- cubic ScMg₃(111) surface in Pm3̄m, No. 221, 5.2 Å film: revPBE DOS within ~0.2 eV of EF 1.312 states/eV per atom
- trigonal NbMoAs₂(101̄0) surface in P3̄m1, No. 164, 5.8 Å film: PBEsol work function Φ 4.63 eV
- La2YLuO6 in P3m1, (11-20) surface, 7.6 Å film: PBE CBM depth below vacuum 1.41 eV
- orthorhombic VTiO₄(010) surface in Cmmm, No. 65, 13.0 Å film: BLYP DOS within ~0.2 eV of EF 0.358 states/eV per atom, spin polarization P close to the Fermi level 99.95 %, maximum local spin moment 1.069 Bohr magnetons